DFT results

Calculations on Rb2CdZn5O7 (Pmn21, No. 31) with HSE06 yield a calculated band gap E_g of 2.22 eV.

Calculations on RbGa3Te4 (P2/m) with r2SCAN+rVV10 yield a ΔH_f of -0.60 eV/atom.